r²SCAN predicts that Bi2C6Cs2Te2Zr9 (R-3) has a B_0 of 47 GPa.
r2SCAN+rVV10 gives InGaAs2 (Pmn21) an E_form of -0.4 eV atom⁻¹.
r²SCAN predicts that the (10-14) face of Nb2O12Sr7 (R-3) (remark: on (10−14), with the saddle 0.16 eV below the gas) has a r2SCAN H2(g) dissociative chemisorption barrier of 0 eV.
the study of a defect (r2SCAN, against HSE06's band edges) predicts that interstitial hydrogen (H_{i}) in orthorhombic NaO3Ta (Pnma) has an energy of formation of the defect with the Fermi energy at the gap centre, in the growth limit that favours it of 0.00 eV.
r²SCAN predicts that CoNiB2 (Amm2) has a highest magnetic moment on any atom of 0.67 Bohr magnetons, a volume magnetization μ_0M of 0.00 T, an abs(P(E_F)) of 0.00 % and a ferromagnetic stabilization energy relative to the lowest competing magnetic order of -24 meV per magnetic atom.
HSE06 gives AsLaOZn (R-3m) a volume of 20 Å^3/atom.
r²SCAN gives CNi4 (Pmma) (remark: the magnetic order is undecided) a highest magnetic moment on any atom of 0.75 Bohr magnetons, a volume magnetization μ_0M of 0.23 T, an abs(P(E_F)) of 40 % and a ferromagnetic stabilization energy relative to the lowest competing magnetic order of -2 meV per magnetic atom.
r2SCAN+rVV10 gives the (210) face of coloradoite (HgTe) a surface energy per unit area of 0.3 J m⁻².